DFT results

initially bare Ag(111), after adsorbing 10.4 O per nm², reaction O(g) → O(surface), 0.86 nm² cell by rev-vdW-DF2//r2SCAN+rVV10 (remark: r2SCAN+rVV10 missed its lab check; a rebuilt layer, which a real surface needn't reach) => average reaction energy from zero to this coverage -3.52 eV
initially unpassivated GaN(101̄0) with hydrogen adsorbed to an areal density of 18.3 atoms/nm², reaction H(g) → H(surface), surface unit cell of 0.99 nm² by RPBE//r2SCAN+rVV10 (remark: not checked against measurements; a rebuilt layer, which a real surface needn't reach) => average reaction energy from zero to this coverage -2.73 eV
initially bare MgO(100), after replacing 5.7 O per nm² by S, reaction O(surface) + 1/2 S2(g) → S(surface) + 1/2 O2(g), 1.41 nm² cell by RPBE//r2SCAN+rVV10 (remark: not checked against measurements; a rebuilt layer, which a real surface needn't reach) => average reaction energy from zero to this coverage 2.22 eV
diamond(111), with one H on each top C atom, after replacing 1.1 H per nm² by F, reaction H(surface) + HF(g) → F(surface) + H2(g), 0.88 nm² cell by HSE06//r2SCAN+rVV10 (remark: r2SCAN+rVV10 missed its lab check on metals) => average reaction energy from zero to this coverage 0.84 eV
clean Au(100) surface after uptake of 3.0 S atoms/nm², reaction H2S(g) → S(surface) + H2(g), surface unit cell of 1.34 nm² by RPBE//r2SCAN+rVV10 (remark: r2SCAN+rVV10 missed its lab check) => average reaction energy from zero to this coverage -0.08 eV
initially unpassivated GaAs(110) with hydrogen adsorbed to an areal density of 3.0 atoms/nm², reaction 1/2 H2(g) → H(surface), surface unit cell of 1.35 nm² by RPBE//r2SCAN+rVV10 (remark: r2SCAN+rVV10 missed its lab check on metals) => average reaction energy from zero to this coverage 0.06 eV, incremental reaction energy, averaged from 1.5 per nm² up to this coverage 0.03 eV
initially bare Pd(111), after adsorbing 3.8 F per nm², reaction HF(g) → F(surface) + 1/2 H2(g), 0.79 nm² cell by r2SCAN+rVV10 (remark: this method missed its lab check; its electronic state is in doubt; r2SCAN+rVV10's magnetism here may be an artefact) => average reaction energy from zero to this coverage 0.29 eV
(112̄0) face of 4H-SiC, initially bare, after uptake of 3.7 I per square nanometre, reaction 1/2 I2(g) → I(surface), surface unit cell of 1.07 nm² by rev-vdW-DF2//r2SCAN+rVV10 (remark: r2SCAN+rVV10 missed its lab check on metals) => average reaction energy from zero to this coverage -1.49 eV, incremental reaction energy, averaged from 1.9 per nm² up to this coverage -1.49 eV
initially bare Si(100), with buckled dimers (p(2×2)), after adsorbing 1.7 N per nm², reaction N(g) → N(surface), 1.18 nm² cell by r2SCAN+rVV10 (remark: this method missed its lab check on metals; a rebuilt layer, which a real surface needn't reach) => average reaction energy from zero to this coverage -6.06 eV
clean Ir(100) surface after uptake of 3.4 S atoms/nm², reaction H2S(g) → S(surface) + H2(g), surface unit cell of 1.18 nm² by RPBE//r2SCAN+rVV10 (remark: r2SCAN+rVV10 missed its lab check) => average reaction energy from zero to this coverage -2.26 eV
rearranged form of amorphous Al2O3 with F, after replacing 3.6 O per nm² by 2 F each, reaction O(surface) + 2 HF(g) → 2 F(surface) + H2O(g), 1.11 nm² cell by rev-vdW-DF2//r2SCAN+rVV10 (remark: not checked against measurements; a rebuilt layer, which a real surface needn't reach; one patch of a glass that a learned potential made) => incremental reaction energy, averaged from 2.7 per nm² up to this coverage -0.96 eV
clean Mo(100) surface after uptake of 7.6 Br atoms/nm², reaction HBr(g) → Br(surface) + 1/2 H2(g), surface unit cell of 0.79 nm² by r2SCAN+rVV10 (remark: this method missed its lab check; r2SCAN+rVV10's magnetism here may be an artefact) => average reaction energy from zero to this coverage -2.51 eV